DFT results

Within mBEEF, U$_{2}$RuGa$_{8}$ (space group P4/mmm, No. 123) (+1.6% uniaxial strain along [001]) (remark: not the ground state; doubtful) is found to have a magnetic moment of 0.42 μ_B/atom.
Within hybrid DFT (HSE06), Al$_{3}$SbO$_{7}$ (space group R3m, No. 160) (on the lattice of Al3PO7) is found to have a calculated band gap of 3.71 eV.
V$_{3}$Ru$_{4}$Zn (space group R-3m, No. 166) was studied in optB86b-vdW, where its electronic DOS in a window of about ±0.2 eV centered on the Fermi energy equals 0.659 states/eV per atom.
Within optB88-vdW, Ag4Co (space group Ibam) (+0.75% uniaxial strain along [100]) is found to have a magnetic moment of 0.31 μ_B/atom.
Na2TlBr3 (space group Immm) was studied in mBEEF, where its harmonic average of the effective mass of holes over crystal directions equals 0.759 m_e.
Within r2SCAN+rVV10, PdAuIn (space group I4mm, No. 107) is found to have an electronic DOS in a window of about ±0.2 eV centered on the Fermi energy of 0.338 states/eV per atom and an average v$_{F}$ of 11.05 10⁵ m/s.
Within GFN1-xTB (tight binding), Ti$_{3}$NbC$_{2}$N$_{2}$ (space group R-3m, No. 166) (at 9 GPa) is found to have a volume of 8.8 A^3/atom.
CsRbMg2Bi2 (space group P4mm) was studied in hybrid DFT (HSE06), where its calculated band gap equals 1.02 eV.
Li$_{5}$PSe (space group P4/mmm, No. 123) was studied in DFT (LDA), where its m$_{e}$* equals 0.48 m_e.
ZnInPTe (space group R3m, No. 160) was studied in DFT (PBEsol), where its calculated minimum vertical band gap equals 0.524 eV.
Within HISS, Zr$_{4}$CoSe$_{8}$ (space group C2/m, No. 12) is found to have a maximum local spin moment of 1.977 Bohr magnetons.
C6H6INO (space group P21) (at 1 GPa) was studied in GAM (remark: doubtful), where its m$_{e}$* equals 4.73 m_e.
Fe2P2O7 (space group C2/m) was studied in hybrid DFT (HSE06) (remark: doubtful: this method may have relaxed the cell to another structure than the given one), where its calculated band gap equals 1.32 eV.
ScCo$_{2}$Sn (space group Pm-3m, No. 221) was studied in DFT (LDA) (remark: doubtful), where its arithmetic mean of the Voigt and Reuss shear moduli equals 63.76 GPa, its E$_{Hill}$ equals 166.1 GPa, its highest Γ-point phonon frequency of the simulation cell equals 306.4 cm⁻¹, its magnetocrystalline anisotropy per atom (positive favours an easy axis over an easy plane) equals 0.000 meV/atom, its magnetocrystalline anisotropy constant K (K > 0 for an easy axis) equals 0.000 MJ/m³ and its orbital contribution to the magnetic moment of the most magnetic element equals 0.023 Bohr magnetons.
Within MEAM (force field), MnCoNi$_{14}$ (space group Amm2, No. 38) (-3.6% uniaxial strain along [010], other dimensions held) is found to have a ΔE vs. the undeformed cell of 16.12 meV/atom and a tension-positive uniaxial stress of -13.91 GPa.
Within DD-r2SCANH, TeSeO$_{4}$ (space group Ima2, No. 46) (-4.5% biaxial strain in the (100) plane, other dimensions held) is found to have a calculated band gap of 4.42 eV.